Calculated properties

crystal & case & functional & remark & result \\
\hline
a-SiO2 with an OH site density of 4.1 sites/nm² & reaction O-H* + MoOCl4 → O-MoOCl3* + HCl at a full inhibitor layer of acetic acid (bound by AcOH + OH* → C2H3O2* + H2O; 3.4 per nm²), less one molecule per cell,, A = 1.45 nm² per cell & rev-vdW-DF2//r2SCAN+rVV10 & not checked against measurements; one patch of a glass that a learned potential made; the slab has a lower form & TS energy relative to separated reactants 0.30 eV; activation energy E_a referenced to the adsorbed state 1.10 eV; shift of the transition-state energy by the inhibitor, inhibited less uninhibited surface, each at its best site 0.58 eV; reaction energy with the products still adsorbed, referenced to the separated reactants -0.45 eV; net reaction energy with reactants and products at infinite separation -0.18 eV \\
bare tungsten(110) & reaction [C5H4N]* + HfCp(NMe2)3 → NMe2* + [C5H4N]Hf(C5H5)(NMe2)2* (HfCp(NMe2)3 = (cyclopentadienyl)tris(dimethylamido)hafnium) at a full inhibitor layer of pyridine (bound by pyridine → C5H4N* + ½ H2; 4.7 per nm²), less one molecule per cell,, A = 1.48 nm² per cell & rev-vdW-DF2//r2SCAN+rVV10 & not checked against measurements; a structure isn't fully relaxed; from a constrained structure, not a true saddle & TS energy relative to separated reactants 1.97 eV; activation energy E_a referenced to the adsorbed state 2.93 eV \\